First-principles data

Within HSE06, an O vacancy with added 2 F near the interface of amorphous HfO2 on amorphous InGa3Zn2O8 (1.0 Å into the amorphous HfO2 from interface 1) (remark: one site in one model; a metastable level; this method missed its lab check) is found to have a transition level above valence band of amorphous InGa3Zn2O8 (+2/+1) of 1.82 eV.
V_O with 2 added H near the a-Al2O3/a-InGa3Zn2O8 interface (at a depth of 1.1 Å in amorphous InGa3Zn2O8 from interface 1) was studied in HSE06 (remark: one site in one model; the glass itself may hold the carrier; the passivant doesn't stay bonded at the defect; includes a wider rearrangement of the stack; this method missed its lab check), where its transition level above valence band of amorphous InGa3Zn2O8 (+4/+2) equals 2.39 eV.